Simulation summary

At the the Boltzmann equation for a metal (r²SCAN, scaled by Ziman's formula, with PBEsol's spin-orbit correction) level, Ta2ZnGa5 [P-4m2, no. 115] (spin-orbit: if heavy) shows a phonon-limited resistivity at 77 K from the Ziman formula (r2SCAN, including any spin-orbit correction) of 2.69 μΩ·cm.

At the the Boltzmann equation for a metal (r²SCAN, scaled by Ziman's formula, with PBEsol's spin-orbit correction) level, TlPt3O6 [Cmmm] (spin-orbit: if heavy) shows a phonon-limited resistivity at 77 K from the Ziman formula (r2SCAN, including any spin-orbit correction) of 40.42 μΩ·cm.

According to the Boltzmann equation for a metal (r²SCAN, scaled by Ziman's formula, with PBEsol's spin-orbit correction), Mo7Re4RuAl2 [P4/mmm, no. 123] (spin-orbit: if heavy) has a phonon-limited resistivity at 77 K from the Ziman formula (r2SCAN, including any spin-orbit correction) of 4.76 μΩ·cm.

According to the Boltzmann equation for a metal (r²SCAN, scaled by Ziman's formula, with PBEsol's spin-orbit correction), ScZr3Os4 [Im-3m, no. 229] (spin-orbit: if heavy) has a phonon-limited resistivity at 77 K from the Ziman formula (r2SCAN, including any spin-orbit correction) of 0.47 μΩ·cm.

At the the Boltzmann equation for a metal (r²SCAN, scaled by Ziman's formula, with PBEsol's spin-orbit correction) level, PtAg2H2 [Cmcm] (spin-orbit: if heavy) shows a phonon-limited resistivity at 77 K from the Ziman formula (r2SCAN, including any spin-orbit correction) of 1.17 μΩ·cm.

At the the Boltzmann equation for a metal (r²SCAN, scaled by Ziman's formula, with PBEsol's spin-orbit correction) level, Hf4InGaC2 [P-6m2] (spin-orbit: if heavy) shows a phonon-limited resistivity at 77 K from the Ziman formula (r2SCAN, including any spin-orbit correction) of 2.71 μΩ·cm.

According to the Boltzmann equation for a metal (r²SCAN, scaled by Ziman's formula, with PBEsol's spin-orbit correction), Mg2HfN2 [P-3m1, no. 164] (spin-orbit: if heavy) has a phonon-limited resistivity at 77 K from the Ziman formula (r2SCAN, including any spin-orbit correction) of 0.72 μΩ·cm.

At the the Boltzmann equation for a metal (r²SCAN, scaled by Ziman's formula, with PBEsol's spin-orbit correction) level, La3Bi2Te3 [P4/nmm, no. 129] (spin-orbit: if heavy) shows a phonon-limited resistivity at 77 K from the Ziman formula (r2SCAN, including any spin-orbit correction) of 6.79 μΩ·cm.

At the the Boltzmann equation for a metal (r²SCAN, scaled by Ziman's formula, with PBEsol's spin-orbit correction) level, 1T-PtTe2 (spin-orbit: if heavy) shows a phonon-limited resistivity at 77 K from the Ziman formula (r2SCAN, including any spin-orbit correction) of 7.35 μΩ·cm.

At the the Boltzmann equation for a metal (r²SCAN, scaled by Ziman's formula, with PBEsol's spin-orbit correction) level, MgRh2PdBi2 [Cmmm, no. 65] (spin-orbit: if heavy) shows a phonon-limited resistivity at 77 K from the Ziman formula (r2SCAN, including any spin-orbit correction) of 8.32 μΩ·cm.

At the the Boltzmann equation for a metal (r²SCAN, scaled by Ziman's formula, with PBEsol's spin-orbit correction) level, Mg2AuIn [P4/mmm, no. 123] (spin-orbit: if heavy) shows a phonon-limited resistivity at 77 K from the Ziman formula (r2SCAN, including any spin-orbit correction) of 1.87 μΩ·cm.

According to the Boltzmann equation for a metal (r²SCAN, scaled by Ziman's formula, with PBEsol's spin-orbit correction), B19 MoIr [Pmma, no. 51] (spin-orbit: if heavy) has a phonon-limited resistivity at 77 K from the Ziman formula (r2SCAN, including any spin-orbit correction) of 1.77 μΩ·cm.

According to the Boltzmann equation for a metal (r²SCAN, scaled by Ziman's formula, with PBEsol's spin-orbit correction), Ta3W2Al [P4/mmm, no. 123] (spin-orbit: if heavy) has a phonon-limited resistivity at 77 K from the Ziman formula (r2SCAN, including any spin-orbit correction) of 6.92 μΩ·cm.

At the the Boltzmann equation for a metal (r²SCAN, scaled by Ziman's formula, with PBEsol's spin-orbit correction) level, Rh3Sn2Ge [P-62m, no. 189] (spin-orbit: if heavy) shows a phonon-limited resistivity at 77 K from the Ziman formula (r2SCAN, including any spin-orbit correction) of 1.09 μΩ·cm.

According to the Boltzmann equation for a metal (r²SCAN, scaled by Ziman's formula, with PBEsol's spin-orbit correction), W2Mo2P3Te2 [R3m, no. 160] (spin-orbit: if heavy) has a phonon-limited resistivity at 77 K from the Ziman formula (r2SCAN, including any spin-orbit correction) of 3.90 μΩ·cm.

According to the Boltzmann equation for a metal (r²SCAN, scaled by Ziman's formula, with PBEsol's spin-orbit correction), Sc2TlC [R-3m, no. 166] (spin-orbit: if heavy) has a phonon-limited resistivity at 77 K from the Ziman formula (r2SCAN, including any spin-orbit correction) of 2.87 μΩ·cm.